DFT results

Compound  Symmetry  Case  Functional  Remark  Result
cuprite Cu2O(110) deposited on half-Heusler LiAlGe(110)  -  -  r2SCAN+rVV10  -  work of separation 1.68 J/m²; interface dipole 0.37 eV
Y4C2O  Imma  -  DFT-r2SCAN  -  plasma frequency 1.79 eV; rms Fermi velocity 3.13 ×10⁵ m/s; resistivity times mean free path 50.9 ×10⁻¹⁶ Ω m²; lowest plasma frequency 1.48 eV; highest plasma frequency 2.14 eV; resistivity times mean free path along best axis 34.6 ×10⁻¹⁶ Ω m²
sodium metaborate (NaBO2)  R-3c  at 300 K  DFT-r2SCAN  -  heat capacity weighted anharmonic linewidth percent of frequency 4.8
Ir2ZnB2  I4/mmm  holes  HSE06 + SOC  -  highest power factor over relaxation time (300 K) 6.5 ×10¹⁰ W/(m K² s); highest power factor over relaxation time (600 K) 16 ×10¹⁰ W/(m K² s); highest power factor over relaxation time (900 K) 22 ×10¹⁰ W/(m K² s)
Ag2Ti4O9  C2/m  niobium-for-titanium substitution, site 4i at 0.39 0 0.14, in equilibrium with the phases into which the crystal would decompose  r2SCAN with HSE06 band edges  further charges may be stable  formation energy with Fermi level in mid gap 0.69 eV
YAuSi  Immm  recoil-free γ-ray resonance absorption by gold-197  DFT-r2SCAN  -  quadrupole splitting (Au) 4.46 mm/s; field gradient Vzz (Au) 42.1 ×10²¹ V/m²; field gradient's asymmetry (Au) 0.00
Y2HfPt9  P4/mmm  -  DFT-r2SCAN  -  field gradient Vzz (Hf) -3.64 ×10²¹ V/m²; quadrupole coupling size (Hf) 297 MHz; highest NQR line (Hf) 63.6 MHz
BiRhS  P213  vacant bismuth site  r2SCAN with HSE06 band edges  further charges may be stable  transition level above valence band (0/-1) 0.69 eV; transition level below conduction band (0/-1) 0.25 eV
Ga2TeSeS  Cc  -  r2SCAN+rVV10 and r2SCAN  -  hole polaron mass 0.99 m_e
V4Fe3Ru  P4/mmm  -  r2SCAN + SOC  -  orbital moments (spins along c, Ru) 0.018 μB; orbital moments (spins along a, Ru) 0.018 μB
Sr2RhPtZn  Imm2  -  DFT-r2SCAN  -  field gradient Vzz (Pt) -35.0 ×10²¹ V/m²; field gradient's asymmetry (Pt) 0.72
Sr2RhIrAl4  Amm2  recoil-free γ-ray resonance absorption by iridium-193  DFT-r2SCAN  -  quadrupole splitting (Ir) 3.39 mm/s; field gradient Vzz (Ir) 21.9 ×10²¹ V/m²; field gradient's asymmetry (Ir) 0.09
La3Si3Cl2  C2/m  -  HSE06 + SOC  -  undoped Seebeck coefficient (300 K) -2 μV/K; undoped Seebeck coefficient (600 K) -10 μV/K; undoped Seebeck coefficient (900 K) -19 μV/K
Mn4AuAlC2  P-6m2  recoil-free γ-ray resonance absorption by gold-197  DFT-r2SCAN  -  quadrupole splitting (Au) -1.73 mm/s; field gradient Vzz (Au) -16.3 ×10²¹ V/m²; field gradient's asymmetry (Au) 0.00
amorphous Nb2O5  -  Co on Nb's site, mean over sites, Fermi level at the valence band's top, against fcc Co and bcc Nb  DFT-r2SCAN  the same calculation in HSE06 failed its lab check; a learned potential made the glass  formation energy (charge -2) 10.55 eV; formation energy (charge -3) 12.54 eV; formation energy (charge -4) 15.83 eV
Cu2GaRuO4  P-3m1  -  DFT-r2SCAN  -  site moments (Ru) 0.67 μB